Tl2VBr4F2 [I4/mmm] / r2SCAN+rVV10 / ρ: 5.81 g/cm^3 / energy relative to the most stable decomposition products: 16 meV/atom / cohesive energy of the solid: 3.52 eV/atom
NbSb2 [C2/m] / PBE / ρ: 8.07 g/cm^3 / energy relative to the most stable decomposition products: -85 meV/atom / cohesive energy of the solid: 4.39 eV/atom / total density of states (TDOS) at E_F: 0.15 per eV per atom; vs experiment: density = 8.22 g/cm³ (monoclinic)
NaLi5O3 [Amm2] / r2SCAN / ρ: 2.22 g/cm^3 / energy relative to the most stable decomposition products: 34 meV/atom / cohesive energy of the solid: 3.79 eV/atom
Eu(OCN)2 [Fdd2] / r2SCAN / ρ: 3.92 g/cm^3 / energy relative to the most stable decomposition products: 116 meV/atom / cohesive energy of the solid: 5.88 eV/atom
CsAgClF2 [I4/mcm] / r2SCAN / ρ: 4.68 g/cm^3 / energy relative to the most stable decomposition products: 62 meV/atom / cohesive energy of the solid: 3.10 eV/atom / total density of states (TDOS) at E_F: 0.13 per eV per atom
LaPS [Pnma] / r2SCAN / ρ: 4.78 g/cm^3 / energy relative to the most stable decomposition products: -66 meV/atom / cohesive energy of the solid: 5.33 eV/atom
Ca4Sb2O [P2_1/m] / r2SCAN+rVV10 / ρ: 3.57 g/cm^3 / energy relative to the most stable decomposition products: 137 meV/atom / cohesive energy of the solid: 4.22 eV/atom
EuSiF6 [R-3m] / r2SCAN / ρ: 5.21 g/cm^3 / energy relative to the most stable decomposition products: -55 meV/atom / cohesive energy of the solid: 5.26 eV/atom
MnFe3B4 [Pm] / PBE / ρ: 6.85 g/cm^3 / energy relative to the most stable decomposition products: -3 meV/atom / cohesive energy of the solid: 5.86 eV/atom / total density of states (TDOS) at E_F: 0.58 per eV per atom
AcPuO4 [R-3m] / r2SCAN / ρ: 10.17 g/cm^3 / energy relative to the most stable decomposition products: -34 meV/atom / cohesive energy of the solid: 6.43 eV/atom
Mn2Fe6O11 [P1] / r2SCAN+U / ρ: 5.02 g/cm^3 / energy relative to the most stable decomposition products: 110 meV/atom
PaF5 [P4/n] / r2SCAN+rVV10 / ρ: 7.39 g/cm^3 / energy relative to the most stable decomposition products: -196 meV/atom / cohesive energy of the solid: 5.89 eV/atom; vs experiment: PaF5 (tetragonal, I-42d): density = 6.28 g/cm³
LaMnH3 [P4/mmm] / r2SCAN / ρ: 5.90 g/cm^3 / energy relative to the most stable decomposition products: 235 meV/atom / cohesive energy of the solid: 3.15 eV/atom / total density of states (TDOS) at E_F: 0.47 per eV per atom
antiperovskite Co3ZnN / r2SCAN / ρ: 8.27 g/cm^3 / cohesive energy of the solid: 4.14 eV/atom / total density of states (TDOS) at E_F: 0.497 per eV per atom
TiBe2CN [P-3m1] / r2SCAN / ρ: 3.87 g/cm^3 / energy relative to the most stable decomposition products: 136 meV/atom / cohesive energy of the solid: 5.81 eV/atom / total density of states (TDOS) at E_F: 0.34 per eV per atom
Cs3SnF5 [Pc] / r2SCAN+rVV10 / ρ: 4.72 g/cm^3 / cohesive energy of the solid: 3.96 eV/atom